Formula  System  Method  Remark  Nuclear quadrupole coupling constant C_Q of ¹⁷O [MHz]  EFG tensor asymmetry
amorphous InGaZnO4 of low density (5.53 g/cm³)  O atom (bonded to 1 In, 1 Ga and 1 Zn; 2.76 Å from the defect) at an O vacancy (charge 0; the missing O was bonded to 2 In, 1 Ga and 1 Zn; nearest metals Ga at 1.4 Å, Zn at 1.6 Å, In at 2.5 Å, In at 2.9 Å and Ga at 3.1 Å)  DFT (r2SCAN)  such values missed their lab check; a learned potential made the glass  5.61  0.83